DFT results

Calculations on rhombohedral double perovskite Ba2BiSbO6 with evGW0@PBEsol yield a theoretical band gap of 2.97 eV.